Simulation summary

Tl2VBr5 (space group Cmcm) was studied in r2SCAN+U+rVV10, where its mean Bader effective charge QB of Tl equals 0.72 e, its mean Bader effective charge QB of V equals 1.63 e and its mean Bader effective charge QB of Br equals -0.61 e.
Within r²SCAN, Cu3Ag (space group I4/mmm) is found to have a mean Bader effective charge QB of Cu of 0.06 e and a mean Bader effective charge QB of Ag of -0.19 e.